Relaxed structures from a DFT study of the gas-phase protolysis Rh(hfac)(CO)2 + CH3CH(CH3)OH → Rh(CH3CH(CH3)O)(CO)2 + Hhfac; Hhfac: hexafluoroacetylacetone (enol), hfac: hexafluoroacetylacetonate

They can include metastable forms and fragments. Learned potentials proposed many of the starting structures.

The products' complex (10 C, 6 F, 9 H, 5 O and 1 Rh atoms, singlet), relaxed in ωB97X-D3(BJ):
31
pbc="F F F"
Rh -0.469 -1.452 2.127
C 0.723 -2.871 1.797
O 1.437 -3.738 1.628
C -1.511 -2.536 3.238
O -2.166 -3.176 3.92
O -0.739 -1.319 -2.543
C -0.208 -0.11 -2.593
C 0.923 0.279 -1.955
H 1.281 1.303 -2.024
C 1.608 -0.698 -1.128
O 1.276 -1.875 -1.038
C 2.904 -0.252 -0.406
F 2.884 1.049 -0.08
F 3.939 -0.44 -1.254
F 3.131 -0.971 0.692
C -1.031 0.841 -3.456
F -2.295 0.908 -3.007
F -0.522 2.082 -3.442
F -1.065 0.418 -4.728
C -1.704 1.194 0.447
H -1.216 1.923 -0.219
H -2.595 1.668 0.886
H -2.016 0.327 -0.151
C -0.703 0.769 1.52
H -1.403 0.077 2.269
C -0.256 1.901 2.442
H 0.296 2.639 1.839
H 0.42 1.513 3.217
H -1.111 2.403 2.918
O 0.323 0.009 1.05
H -0.135 -1.865 -1.97
